Computed values

Compound; Space group; Case; experimental value; Theory; Result
ordered Mg0.25Hg0.75Pt; I4/mmm; -; -; r2SCAN; "density 17.07 g/cm³; energy above competing phases 139 meV/atom; cohesive energy 3.47 eV/atom; states at Fermi level 0.26 per eV per atom"
cementite-type Co3C; -; -; density 8.4 g/cm³; r2SCAN; "density 8.69 g/cm³; energy above competing phases 234 meV/atom; cohesive energy 5.21 eV/atom; states at Fermi level 0.82 per eV per atom"
InZr2TiN5; Pnma; -; -; r2SCAN; "density 6.08 g/cm³; cohesive energy 6.00 eV/atom"
AgInAsO5; I4/mmm; -; -; r²SCAN+rVV10; "density 6.33 g/cm³; energy above competing phases 305 meV/atom; cohesive energy 3.88 eV/atom; states at Fermi level 0.37 per eV per atom"
ordered Sc0.75In0.25N; Cmmm; -; -; r2SCAN; "density 5.42 g/cm³; energy above competing phases 74 meV/atom; cohesive energy 5.79 eV/atom"
ordered BiTe0.5Se2.5; P-1; -; -; r2SCAN; "density 6.41 g/cm³; energy above competing phases 14 meV/atom; cohesive energy 2.69 eV/atom"
HfTi2C3; Immm; -; -; r2SCAN; "density 7.83 g/cm³; energy above competing phases 49 meV/atom; cohesive energy 7.40 eV/atom; states at Fermi level 0.13 per eV per atom"
RaTiF6; F-43m; -; -; PBEsol; "density 4.53 g/cm³; energy above competing phases 65 meV/atom"
Ta3Ru4; P-1; nonmagnetic calculation; -; r2SCAN; "density 14.54 g/cm³; cohesive energy 7.41 eV/atom; states at Fermi level 0.472 per eV per atom"
Y5Si2; C2/m; -; -; r2SCAN; "density 3.85 g/cm³; energy above competing phases 281 meV/atom; cohesive energy 4.59 eV/atom; states at Fermi level 0.70 per eV per atom"
L12 Ni3Pd; Pm-3m; -; -; r2SCAN; "density 9.99 g/cm³; cohesive energy 4.48 eV/atom; states at Fermi level 1.24 per eV per atom"
YThCo2Sn2; P4/nmm; -; -; r2SCAN; "density 8.27 g/cm³; energy above competing phases 31 meV/atom; cohesive energy 4.82 eV/atom; states at Fermi level 0.54 per eV per atom"